First-principles data

amorphous SiO₂ with 4.1×10¹⁴ OH/cm², reaction O-[C3H9Si]* + Ru(EtCp)(dmpd) → O-Ru(EtCp)* + [C3H9Si]dmpd (Ru(EtCp)(dmpd) = (2,4-dimethylpentadienyl)(ethylcyclopentadienyl)ruthenium) at a full inhibitor layer of (dimethylamino)trimethylsilane (bound by SiMe3(NMe2) + H* → SiC3H9* + C2H7N; 2.8 per nm²), less one molecule per cell,, in-plane cell area 1.45 nm² / r2SCAN+rVV10 (remark: not checked against measurements; a higher saddle may lie on the way; from a constrained structure, not a true saddle; one patch of a glass that a learned potential made; the slab has a lower form) / transition-state energy referenced to the reactants at infinite separation: 2.02 eV / energy barrier with respect to the adsorbed state: 2.79 eV
reaction Ir(acac)3(g) + 11/6 (CH3)3CNH2(g) → Ir(s) + 6 CH3C(CH2)OH(g) + 5/6 CH3CCH(g) + 11/6 HCN(g), acac: acetylacetonate / RPBE//rev-vdW-DF2 (remark: this method missed its lab check, putting depositions too far uphill) / E_elec(products) − E_elec(reactants): 6.01 eV / Gibbs reaction energy at 200 °C, all gases at 1 bar each: 0.49 eV / Gibbs reaction energy at 300 °C, all gases at 1 bar each: -0.55 eV / Gibbs reaction energy at 400 °C, all gases at 1 bar each: -1.58 eV
dissociative ionization of gas-phase LuOCl by electron impact to give LuCl⁺ + O + 2e⁻ / B2GP-PLYP-D3(BJ)//ωB97X-D3(BJ) (remark: not checked against measurements) / thermochemical threshold at 0 K: 12.52 eV
CaSi2 in R-3m, jump of one host Si atom into a neighboring Si vacancy, 3.87 Å jump with fractional vector 0, 1, 0, from the 6c Si site whose nearest neighbor is Si at 2.38 Å to an equivalent one / r2SCAN (remark: not checked against measurements; may depend on the cell's size) / migration barrier: 2.50 eV
the reaction WOI2* → WI2* + O* on W(110) / harmonic transition-state theory on optB88-vdW//rev-vdW-DF2 (remark: the same calculation in rev-vdW-DF2 missed its lab check on barriers; a bond is so stretched that an adsorbate may be little more than its pieces; further bonds break past the saddle) / log10 of the reverse rate constant in s⁻¹ at 300 °C, per site at unit coverages: 0.7
amorphous 1:3:6 indium-gallium-zinc oxide, O atom (bonded to 1 In, 1 Ga and 1 Zn; 3.23 Å from the defect) at an O vacancy (charge +2; the missing O was bonded to 4 Zn; nearest metals Zn at 2.2 Å, Zn at 2.3 Å, Zn at 2.5 Å, Zn at 2.6 Å and Zn at 2.7 Å) / r2SCAN (remark: not checked against measurements; a learned potential made the glass; without the cell's charged background, about 0.2 eV higher per unit of positive charge; with the core hole its sign may differ) / O 1s binding energy shift in the initial-state approximation, relative to the O mean in the pristine film: -0.10 eV / O 1s binding energy shift in the initial-state approximation, relative to the same atom without the defect: 0.15 eV
YCl₃⁺ + CO + 2e⁻ channel in electron ionization of gas-phase YCl₃(CO) / ωB97M-V//ωB97X-D3(BJ) (remark: not checked against measurements) / thermochemical threshold at 0 K: 11.19 eV
gas-phase reaction Cu(dmap)2 + NH3 → Cu(NH2)(dmap) + Hdmap, dmap: 1-dimethylamino-2-propoxo / ωB97M-V//PBE0-D3(BJ) (remark: not checked against measurements) / enthalpy change of the reaction at 298 K: 109.8 kJ/mol / reaction Gibbs free energy at 298 K and 1 bar: 89 kJ/mol / reaction Gibbs free energy at 500 K and 1 bar: 74 kJ/mol / reaction Gibbs free energy at 700 K and 1 bar: 59 kJ/mol
isolated system of one neutral beryllium atom and one neutral sodium atom, lowest-energy electronic state found / scalar-relativistic r2SCAN / HOMO energy at 0.05 Å: -6.77 eV / HOMO energy at 0.07 Å: -6.15 eV / HOMO energy at 0.1 Å: -5.77 eV / HOMO energy at 0.125 Å: -5.88 eV / HOMO energy at 0.15 Å: -5.70 eV / HOMO energy at 0.2 Å: -5.51 eV
a-Al₂O₃ with OH coverage of 7.2 nm⁻², O atom (bonded to H and Si, and to Al of the surface) of intact adsorbed SiMe3(OH), surface concentration Γ = 0.90 nm⁻² / PBEsol ΔSCF on r2SCAN+rVV10 geometries (remark: not checked against measurements; one small patch, and a learned potential made the glass; the surface is metastable, as it has a lower form) / core-level O 1s binding-energy shift (relative to O bonded to H and Si in gaseous SiMe3(OH)): 0.84 eV
Si(CH₃)(CHCH₂)(ads) → SiCH₃(ads) + CH₂CH(ads) on Al-terminated theta-CuAl₂(001) / optB88-vdW//rev-vdW-DF2 (remark: the same calculation in rev-vdW-DF2 missed its lab check) / ETS − EIS, with the adsorbed reactant as initial state: 1.01 eV
the reaction SiCl2OH* → SiClOH* + Cl* on Si-terminated hexagonal MoSi2(10-11) / rev-vdW-DF2 / TS Si···Cl distance (bond cleavage): 2.80 angstrom / modulus of the imaginary harmonic frequency of the transition structure on a rigid slab: 94 1/cm / net Bader charge of the adsorbate at the transition state: -0.79 e / change in forward activation energy on including zero-point energy: -0.03 eV